Calculated properties

Q: What does LDA give for ZnCdAs2P2 in P1 (remark: doubtful: it includes the strain energy of another functional's geometry)?
A: The energy of mixing ΔE_mix (reference states: CdAsP and ZnAsP, both in space group I212121) is -2.191 meV/atom.